First-principles data

r²SCAN predicts that Zr on Mg's site in MgO (Fm-3m) (charge +1, 1 unpaired electron) has an on-site force constant of Zr along the softest direction of 23.5 eV/Å², an intermediate principal value of the onsite force-constant tensor Φii of the zirconium atom of 25.8 eV/Å² and a largest eigenvalue of the on-site force-constant matrix of Zr of 25.8 eV/Å².